First-principles data

LC-ωPBE-D3(BJ)/SMD//B3LYP-D4 with no outer waters gives the aqueous conversion of [CeF4(H2O)3]⁻ (distorted capped trigonal prismatic, doublet) to [CeF4(H2O)]⁻ (trigonal bipyramidal, doublet) (balanced by liquid water) (remark: not checked against measurements) a change in standard Gibbs free energy at 25 °C of -27.8 kJ mol⁻¹.
rev-vdW-DF2 gives diffusion of the interstitial H in bulk θ-CuAl2 (remark: the same calculation in r2SCAN missed its lab check) a migration energy of 0.15 eV.
ωB97M-V//r²SCAN+rVV10 predicts that the reaction N-H* + HfBr4 → N-HfBr3* + HBr (first ligand exchange) on β-Si3N4(0001) with 6.0 NH2 and 6.0 NH per nm² (1.50 nm² cell) (remark: r2SCAN+rVV10 missed its lab check on barriers; a lower path may exist; the path ends above the lowest product, and the step's own rise may be far lower) has an overall reaction barrier, maximum energy rise from any state to a subsequent state, including product desorption of 1.03 eV.
rev-vdW-DF2 gives bond cleavage in COOH* to yield CO* and OH* on the Si-terminated HfSi(210) slab (bulk cell with b < c < a) a r(C···O) of the scissile bond in the transition structure of 1.66 Å, a rigid-slab imaginary frequency at the first-order saddle point, given as a positive number of 295 1/cm, a q_Bader(ads) at the TS of -1.04 e and a ZPE correction to the forward barrier of -0.06 eV.
B3LYP-D4/C-PCM predicts that the second transition state in the aqueous cleavage of the Si-O bond of SiF3-OAl(OH)3⁻ (a cluster model of a silicate of Al) by HF with H3O⁺ (3 further explicit waters, etchant at 1 mol/L, its parts already together, associative path; at this point: H transfer) has a Si–O(leaving group) distance of 1.684 Å and a magnitude of the imaginary wavenumber of 402 1/cm.
HSE gives interstitial H near the interface of HfO2 on GaAs(110) (0.2 Å into the GaAs from interface 2, the lower (110) face of GaAs against HfO2, bonded to 1 O at charge +1, bonded to 2 Hf at charge -1) (remark: one site in one model; its depth differs with its charge; this method missed its lab check) an effective U for charge state 0 of -1.70 eV.
HSE06 at r²SCAN's lattice predicts that H in an interstitial position next to a Hf-for-Al substitution (H_i–Hf_Al) in rhombohedral lanthanum aluminium oxide (charge 0, C1 symmetry, local vibrational mode: the 3rd highest of 3 found about its light atoms) has a wave number within the harmonic approximation of 1172 1/cm.
r²SCAN predicts that a Sc-for-Si substitution next to a Mg-for-Si substitution (ScSi–MgSi) in 4H-carborundum (in its lowest form at each charge) (remark: the spin is unsure; not checked against measurements) has an Ω_rel for q = +1 with EF at the valence-band maximum of 16.8 Å^3, a relaxation volume in charge state +1 with the Fermi level at the conduction band minimum of 17.1 Å^3, a strain derivative of the defect formation energy, dE_f/dε, for biaxial tension in the (001) plane, q = +1, EF at the VBM of -533 meV/%, a rate of change of the formation energy with uniaxial-stress tensile strain along [100], q = +1, Fermi energy at the valence band edge, lowest value over orientations of -218 meV/% and a max. dE_f/dε over orientations (uniaxial stress ∥ [100], tensile ε > 0, q = +1, EF = E_VBM) of -211 meV/%.
r²SCAN+rVV10 predicts that Lu-substituted polar orthorhombic Hf0.5Zr0.5O2 with Lu on 6.25% of cation sites and 1.56% of the O sites vacant to compensate it ((001) film at +2% biaxial strain, one quasi-random Hf15Zr15Lu2O63 cell, lowest unconstrained path found for polarization reversal in 32 formula units) has a transition-state cell volume normalized per cation site of 34.89 Å^3 and a calculated band gap (at the transition state) of 4.0 eV.
TASK on r²SCAN geometries gives hexagonal SiC (4H, P6₃mc) with 1.3×10²¹ Tl atoms/cm³ occupying 2.78% of the C positions (periodic array of neutral dopants, site beside 4 Si (hexagonal), at the undoped r2SCAN lattice, site symmetry 3m, no spin-orbit coupling) (remark: not checked against measurements; another form is close in energy, and other methods may prefer it) a band velocity relative to the undoped band's, corrected for the dopant array's band folding, valence band, at the level one hole per dopant would reach of 0.91, a Bloch character retained by the unfolded valence band at the energy to which one hole per dopant would empty it of 77 %, an atom-projected Tl fraction of the valence band at EF for a hole density equal to the dopant density of 0.4 % and a fraction of undoped valence-band states on the atom that the dopant replaces, at EF for one hole per dopant of 2.1 %.
r²SCAN with HSE06 band edges gives interstitial Li in HfZrO4 (P21) (an ordered alloy, in the growth that favours it most, with chemical potentials relative to the elements of -0.61 eV for Li) (remark: a lower state may be missing; not checked against measurements) an E_form at the VBM (q = +1) of -2.80 eV and a midgap formation energy of 0.05 eV.
r²SCAN+rVV10 gives the reaction Y(hfac)2* + F* → YF(hfac)2(g) at the added Y atom (originally bonded to 6 F) on YF3(010) with a single extra YF3 formula unit (1.66 nm² cell) (remark: not checked against measurements) an etch product desorption energy of 2.91 eV.
r²SCAN-D4/SMD//B3LYP-D4 predicts that splitting of Si(CH3)2(OH)–OSiH3 (a cluster mimicking low-k organosilica) at the Si–O bond by H2PO4⁻ under aqueous conditions (3 further explicit waters, etchant at 1 mol/L, associative path) (remark: this method missed its lab check) has an activation free energy at 25 °C (largest rise from the reactants or any earlier minimum) of 90.6 kJ mol⁻¹ and a log10 of the Eyring rate constant per bond (s⁻¹) at 25 °C and 1 M etchant of -3.1.
r²SCAN on HSE06 geometries gives N on O's site next to a vacancy of O in MgO (Fm-3m) (charge +2, spin 1/2, about C2 symmetry) a total spin-up minus spin-down population of the Mg atoms of 0.04 electrons, a total spin-up minus spin-down population of the N atoms of 0.78 electrons and a total spin-up minus spin-down population of the O atoms of 0.18 electrons.
rev-vdW-DF2 gives Pt(CH3)2(CO)2_ads on platinum (111) (remark: this method missed its lab check on binding energies) a harmonic Gibbs free energy of adsorption at 10 Pa and 200 °C of -1.31 eV, a harmonic Gibbs free energy of adsorption at 10 Pa and 300 °C of -1.02 eV and a harmonic Gibbs free energy of adsorption at 10 Pa and 400 °C of -0.73 eV.
r²SCAN ΔSCF on r²SCAN+rVV10 geometries predicts that an O atom (in CO; bonded to C) of the adsorbed product of the step Ni(CO)4 → Ni(CO)3* + CO* on bare (111)-oriented aluminum surface (coverage 0.91 per nm²) (remark: its lab check passed, but had no case like this; the product may have lower forms) has an EB(O 1s) (EF = 0, calibrated to one experimental line) of 532.54 eV.